First-principles data

Within DD-PBE0, N_O in amorphous In-Ga-Zn-O (In:Ga:Zn = 2:1:3) (site average) (remark: a learned potential made the glass; not checked against measurements, and a related check on crystals missed; a single hole may be bound too weakly) is found to have a (+/0) donor level below the conduction band of 0.89 eV, a (0/-) acceptor level below the conduction band of 0.94 eV, a (+/0) donor level above the valence band of 2.08 eV and a (0/-) acceptor level above the valence band of 2.04 eV. the reaction SiI2N(CH3)2* → SiIN(CH3)2* + I* on Si-terminated tetragonal MoSi2(112) was studied in r²SCAN+rVV10//rev-vdW-DF2 (remark: not checked against measurements), where its ΔE of reaction with adsorbates at infinite separation equals -0.33 eV. a C vacancy near the interface of SiO2 on 4H-SiC(11-20) (2.2 Å into the 4H-SiC from interface 2, at a site bonded to 4 Si, Fermi level at the VBM of 4H-SiC, against graphite) was studied in HSE06 hybrid DFT (remark: one site in one model; the defect moves or rebonds away from this site; a charge may be bound only by the small cell; not checked against measurements), where its E^f (q = -1) equals 5.36 eV. C on O's site in monoclinic ZrO2 (P21/c) (charge +2, spin 1, on the O site with 3 Zr at a mean 2.09 Å, about C1 symmetry, nucleus: Zr with 6 O at 2.09 to 2.26 Å and 1 C at 2.37 Å, 2.37 Å from the atom with the most spin) was studied in DD-PBE0 on HSE06 geometries (remark: this charge is never the stable one; the ground state is unsure; the isotropic part is numerically unsure by about 3 MHz; the isotropic part lacks core polarization), where its ⁹¹Zr isotropic hyperfine coupling constant equals -36.7 MHz. Within transition-state theory on HSE06-D3(BJ)//r²SCAN+rVV10, the reaction Mo(CO)6 → Mo(CO)5* + CO at a full inhibitor layer of 1,3-dimethylimidazol-2-ylidene (bound by IMe → IMe*; 0.9 per nm²) on a-Al2O3 with a surface OH coverage of 7.2 per nm² (lateral cell area 1.11 nm², under 10 Pa of gas) (remark: not checked against measurements; one patch of a glass that a learned potential made; the slab has a lower form; with estimated vibrations) is found to have a kB T² d ln k/dT for the reaction from the adsorbed state at 250 °C of 1.13 eV, a log10(k/s⁻¹) from the adsorbed state at 250 °C of 1.7, a log kb (base 10, backward reaction, s⁻¹) at 250 °C of 6.2 and a log10 of the probability of reaction per gas-surface collision at 250 °C of -6.8. the aqueous cleavage of the Mo-O bond of MoO2(OH)-OMoO2OH (a cluster model of MoO3) by HF2⁻ with NH4⁺ (3 further explicit waters, etchant at 1 mol/L, its parts already together, a path on which the metal first binds the new group) was studied in ωB97M-V/SMD//B3LYP-D4 (remark: this method missed its lab check; the change with temperature is unreliable; the metal has fewer neighbors than in many solids, so may react far more easily than its film; the metal may hold too few waters; ωB97M-V's barriers on metals are below measured ones; forms with a further bridge, which can be much lower, were left out), where its effective activation Gibbs energy at 80 °C (maximum rise above the lowest preceding minimum, reactants included) equals 30.0 kJ mol⁻¹ and its lg(k/s⁻¹) per bond from Eyring theory at 80 °C and c(preassociated etchant) = 1 mol/L equals 8.4. Within r²SCAN+rVV10//rev-vdW-DF2, the reaction chain-C6* → 2 CCC* on Ni-terminated δ-Ni2Si(100) (axes b < a < c) (chain-C6: a chain of bare carbon atoms) (remark: the same calculation in rev-vdW-DF2 missed its lab check; the surface itself rearranges; a much lower path may exist) is found to have an activation energy from the adsorbed reactant of 1.87 eV. Within r²SCAN (VASP), Li on Ru's site at the intrinsic stacking fault on (111) in Ru (Fm-3m) (remark: not checked against measurements) is found to have a ΔE_seg (site adjacent to the fault plane, nearest position, negative = segregation favored) of 0.170 eV and an E_seg at the most stable site near the fault, negative for binding of -0.103 eV. Within harmonic transition-state theory on rev-vdW-DF2, the reaction CH2CCHC* → CH2CCC* + H* on Ni/Si-terminated NiSi(111) (remark: this method missed its lab check on barriers) is found to have a log10 k_fwd (s⁻¹) at 200 °C of -1.3, a log10 k_fwd (s⁻¹) at 300 °C of 1.3, a log10 k_fwd (s⁻¹) at 400 °C of 3.1 and a log10 of the reverse rate constant in s⁻¹ at 300 °C, per site at unit coverages of -1.2. Within r²SCAN+rVV10//rev-vdW-DF2, the reaction Mo((CH3)3CN)2(N(CH3)2)2* → Mo((CH3)3CN)2(CH3NCH2)(N(CH3)2)* + H* on Mo(110) precovered with 1.1 (CH3)3CN per nm² (1.75 nm² cell) (remark: the same calculation in rev-vdW-DF2 missed its lab check on clean surfaces' barriers; an adsorbed state may be short-lived) is found to have an activation energy from the adsorbed reactant of 0.42 eV. Within r²SCAN+rVV10, Hf0.5Zr0.5O2:Si (6.25 cat%) in the monoclinic P21/c phase (fully relaxed Hf15Zr15Si2O64 supercell, one special quasi-random structure) (remark: not checked against measurements) is found to have a Hill average of the bulk modulus, KH of 204 GPa and a polycrystalline shear modulus in the Hill approximation of 92 GPa. A beryllium-for-boron substitution in Al7BN8 (Cm) (atomically ordered alloy) was studied in DD-RSH-CAM (remark: a lower state may be missing; this method missed its lab check on levels), where its FWHM at 300 K of the luminescence from electron capture by a centre of charge 0 equals 0.72 eV. The etch step (*O)3Si(OH) + HF(g) + HF(g) → (*O)2SiF(OH) + *OH + HF(g) (HF breaking the Si-O back bond, with a second HF as the proton's relay) on amorphous SiO2 surface with 4.1 OH nm⁻² (1.45 nm² cell, Si site starting with 1.59, 1.61, 1.64 and 1.65 Å bonds to O) was studied in HSE06-D3(BJ)//r²SCAN+rVV10 (remark: not checked against measurements; one patch of a glass that a learned potential made; one site of one small amorphous model; the surface is metastable, as it has a lower form), where its total co-adsorption energy of the two molecules in the initial state, negative for binding equals -1.22 eV, its ΔE_rxn (separated reactants → separated products) equals -0.05 eV, its energy of reaction at the most favorable site found, from isolated reactants to desorbed products equals -1.36 eV and its energy change from the separated reactants to the products as adsorbed, desorption not included equals -0.35 eV. The recoil ejection of SiF2 from the surface of p(2×2)-reconstructed Si(100) slab (initially adsorbate-free, tilted dimers) with F added at a surface density of 8.5 nm⁻² (single trajectory, recoil energy 5.12 eV, whole SiF2 group kicked along the outward surface normal, 2 Si–Si bonds to the surface, group's Si atom 1.49 Å below the topmost atom, 1.18 nm² cell, 0 K) was studied in r²SCAN molecular dynamics (remark: may be off, as the trajectory didn't conserve energy well), where its maximum atomic displacement in the slab as the SiF2 clears the surface equals 0.48 angstrom. Within HSE06-D3(BJ)//r²SCAN+rVV10, the reaction [C2H3O2]* + Hf(NEtMe)4 → NEtMe* + [C2H3O2]Hf(NEtMe)3 (Hf(NEtMe)4 = tetrakis(ethylmethylamido)hafnium) at a full inhibitor layer of acetic acid (bound by AcOH + NH2* → C2H3O2* + NH3; 4.3 per nm²) on amorphous Si3N4 film surface with NH2 and NH site densities of 4.3 and 4.3 nm⁻², respectively (A = 1.16 nm² per cell) (remark: not checked against measurements; its edge-sharing tetrahedra may be unusually reactive; one patch of a glass that a learned potential made; the slab has a lower form) is found to have an energy of the adsorbed products relative to the separated reactants of -1.39 eV and a ΔE_rxn (separated reactants → separated products) of -0.60 eV. CH3CH(CH2)OH* → CH3CH(CH)OH* + H* on Rh(111) was studied in harmonic transition-state theory on r²SCAN+rVV10//rev-vdW-DF2 (remark: the same calculation in rev-vdW-DF2 missed its lab check on barriers; the slab's lower magnetic state isn't used), where its log10 k_fwd (s⁻¹) at 200 °C equals 10.7, its log10 k_fwd (s⁻¹) at 300 °C equals 11.1, its log10 k_fwd (s⁻¹) at 400 °C equals 11.3 and its log10 of the reverse rate constant in s⁻¹ at 300 °C, per site at unit coverages equals 7.6. Within scalar-relativistic r²SCAN, the chlorine–lutetium neutral-atom pair in isolation (zero of energy at infinitely separated atoms, lowest electronic state obtained) (remark: not checked against measurements) is found to have an interaction potential at an internuclear distance of 0.3 Å of 7074.2 eV, an interaction potential at an internuclear distance of 0.35 Å of 4720.4 eV, an interaction potential at an internuclear distance of 0.4 Å of 3268.8 eV, an interaction potential at an internuclear distance of 0.45 Å of 2308.9 eV, an interaction potential at an internuclear distance of 0.5 Å of 1650.5 eV and an interaction potential at an internuclear distance of 0.6 Å of 893.9 eV. Tricarbonyl(trimethylenemethane)ruthenium adsorbed on a full inhibitor layer of 3-hexyne (bound by hexyne + H* → C6H11*; 2.5 per nm²), less one molecule per cell, on amorphous HfO2 with 6.7 OH per nm² (1.19 nm² cell, gas at 10 Pa) was studied in transition-state theory on rev-vdW-DF2//r²SCAN+rVV10 (remark: not checked against measurements; one patch of a glass that a learned potential made; with estimated vibrations), where its log10(equilibrium coverage) of the molecularly adsorbed species at 250 °C, as a fraction of sites and with reactions neglected equals -7.9. Within r²SCAN on HSE06 geometries, a tungsten-for-silicon substitution in 4H-SiC (P63mc) (4H polytype, charge -1, spin 3/2, on the hexagonal site of Si, about C3v symmetry, nucleus: C with 4 Si at 1.88 to 1.90 Å, 3.6 Å from the atom with the most spin, mean of 3 alike) is found to have a site spin magnetisation (Voronoi-cell integration) of 0.006 electrons. Within HSE06 hybrid DFT, a carbon-for-aluminum substitution in YAl3N4 (yttrium aluminum nitride) (Cm) (ordered alloy, Wyckoff position 2a, coordinated by 4 N at an average distance of 1.96 Å, chemical potentials referenced to the elemental phases) (remark: not checked against measurements) is found to have a defect formation energy at mid-gap of 4.74 eV, a ground-state defect charge for EF − EV = Eg/2 of 1 e, a defect formation energy at the valence band maximum (q = +1) of 2.87 eV and a defect formation energy at the valence band maximum (q = -1) of 8.08 eV. Within HISS, interstitial hydrogen in low-density amorphous InGaZnO4 (5.24 g/cm³) (N = 168 atoms, sample 8, EF − E_CBM = 0, with respect to ½H2) (remark: a learned potential made the glass; the activation energy is too high, to judge by measurements) is found to have a sum of the lowest formation energy and the long-range migration barrier, charge +1 of 1.10 eV. The intrinsic stacking fault on (111) in AlSb (aluminum antimonide) (F-43m) (3% compressive strain normal to the plane, including the work done against the constant normal stress, periodic repeat of 48 Å) was studied in r2SCAN meta-GGA (remark: not checked against measurements; a shift away from the gap comes only from the repetition), where its computed decrease in band gap equals 0.019 eV, its ΔE_VBM (E_VBM minus that of the perfect crystal) equals -0.006 eV and its ΔEc relative to the perfect crystal (positive = higher in energy) equals -0.025 eV. Within PBE0-D3(BJ)//ωB97X-D3(BJ), dissociative electron ionisation of an isolated RuO3F2 molecule into RuO3F⁺, atomic fluorine and 2 outgoing electrons (remark: not checked against measurements; the double hybrid and the other functionals disagree) is found to have a thermodynamic energy threshold E_thr at 0 K of 12.16 eV. a free-standing (001) film of 6 cation layers cut from anatase (I41/amd) TiO2 (at +2% biaxial strain, bare) was studied in r²SCAN+rVV10 (remark: not checked against measurements), where its E_surf (mean of both faces, relative to the equally strained crystal) equals 1.40 J m-2 and its unsigned vacuum potential jump ΔV_vac between opposite faces equals 0.00 eV. Within a collision-limit estimate on PBE0-D3(BJ), the gas-phase reaction SeMe(SiMe3) → SeMe + SiMe3 (remark: not checked against measurements) is found to have an upper bound on log10(k∞/s⁻¹) at 200 °C of -17.3, an upper bound on log10(k∞/s⁻¹) at 300 °C of -11.1 and an upper bound on log10(k∞/s⁻¹) at 400 °C of -6.7. Within transition-state theory on r²SCAN+rVV10, butanoic acid adsorbed on bare W(110) (1.13 nm² cell, gas at 10 Pa) (remark: the adsorbed molecule has a nearly broken bond) is found to have a log10(equilibrium coverage) of the molecularly adsorbed species at 250 °C, as a fraction of sites and with reactions neglected of 0.0. TiO2 (anatase, 8 f.u.) with Al on 1 of the Ti sites and 1 H in interstitial positions (most stable of the configurations tested, unstressed, P1 space group, axes in the ideal anatase setting with a ≤ b) was studied in PBEsol on r²SCAN+rVV10 geometries (remark: not checked against measurements), where its a-axis Born effective charge averaged over the Ti atoms equals 6.40 e, its mean Ti BEC along b equals 6.16 e, its site-averaged BEC of Ti along c equals 5.35 e, its a-axis Born effective charge averaged over the Al atoms equals 3.66 e, its mean Al BEC along b equals 3.35 e and its site-averaged BEC of Al along c equals 3.65 e. Within ωB97M-V/SMD//B3LYP-D4, the first intermediate in the aqueous cleavage of the Si-O bond of Si(OSiH3)(OH)2-OSiH3 (a cluster model of SiO2) by water (helped by NH4⁺) (3 further explicit waters, etchant at 1 mol/L, associative path; at this point: adduct) is found to have a Si–O(leaving group) Wiberg bond index of 0.59, a partial charge on the central Si from IAO population analysis of 1.88 e and a partial charge on the leaving oxygen from intrinsic atomic orbital analysis of -1.01 e. Within transition-state theory with Eckart tunneling on ωB97M-V//ωB97X-D3(BJ), the oxidative addition Ni(CO)3(g) + CH3CH2I(g) → Ni(C2H5)I(CO)3(g) (remark: this method missed its lab check on rates; may be far slower at low pressure; backside and radical paths weren't searched) is found to have a log10 P_rxn (per collision, T = 100 °C, high-pressure limit) of -19.5, a log10 P_rxn (per collision, T = 200 °C, high-pressure limit) of -16.4, a log10 P_rxn (per collision, T = 300 °C, high-pressure limit) of -14.5 and a log10 P_rxn (per collision, T = 400 °C, high-pressure limit) of -13.1. Within scalar-relativistic r²SCAN, the magnesium–cobalt neutral-atom pair in isolation (lowest state found, impact parameter b = 0, vs. Ecm) (remark: not checked against measurements; r2SCAN's free Co atom has a configuration that isn't the lowest in CCSD(T)) is found to have a r_min at 1 eV of 1.830 angstrom, a r_min at 3 eV of 1.661 angstrom, a r_min at 10 eV of 1.379 angstrom, a r_min at 30 eV of 1.118 angstrom and a r_min at 100 eV of 0.869 angstrom. The reaction Si-H + NH3 → Si-NH2 + H2 of one molecule with one Si-H bond in amorphous SiC:H dielectric whose H atomic fraction is 42% (represented by Si40C44H60) (for one reaction site picked to give a low-energy transition state, where H bonded to 1 Si is displaced from Si bonded to 1 H and 3 C, breaking a 1.5 Å bond) was studied in r²SCAN on r²SCAN+rVV10 geometries (remark: barely checked against measurements; the glass is a bond-switching model; other bonds change too; probably about 0.2 eV too low, to judge by coupled cluster on molecules), where its barrier height ΔE‡ relative to the infinitely separated molecule and glass equals 1.75 eV and its energy barrier relative to the most stable pre-reaction complex at the bond equals 1.80 eV. An O atom (bonded to 1 In and 3 Zn; 2.61 Å from the defect) at an O vacancy holding one H (charge -1; as H on metal; the missing O was bonded to 4 In; nearest metals In at 1.9 Å, In at 2.1 Å, In at 2.3 Å, In at 2.6 Å and Zn at 3.1 Å) in a-In-Zn-O (cation ratio In:Zn = 1:1) was studied in r2SCAN meta-GGA (remark: not checked against measurements; a learned potential made the glass; it may ionize in a larger cell; metals trap two of the electrons, and in HSE06 such forms are almost never as stable as charge +1; without the cell's charged background, about 0.2 eV higher per unit of positive charge; with the core hole its sign may differ), where its O 1s BE shift (initial state only) vs. mean O BE of the defect-free film equals 0.02 eV and its initial-state O 1s core-level binding energy shift relative to the same atom in the defect-free structure equals -0.09 eV.